1. ordered Mg0.25Zn0.75O (Pm-3m, #221): WC formation energy referenced to the Fm-3m phases of MgO and ZnO -11.24 meV per atom
2. ordered Mg0.75Zn0.25O (Pm-3m, #221): SevenNet-l3i5+D3(BJ) (machine-learned potential) formation energy referenced to the Fm-3m phases of MgO and ZnO -4.295 meV per atom